| crystal | space group | system | theory | result |
|---|---|---|---|---|
| C15 Cu₂Mg | - | neutral Vac_Cu defect, 24-atom simulation cell, Cu-rich chemical potentials | GGA-PBEsol | defect formation energy 1.25 eV |
| calcium subnitride | R-3m, #166 | - | r²SCAN | density of states within about 0.2 eV of the Fermi level 0.268 states/eV per atom; mean Fermi velocity 5.168 10⁵ m/s |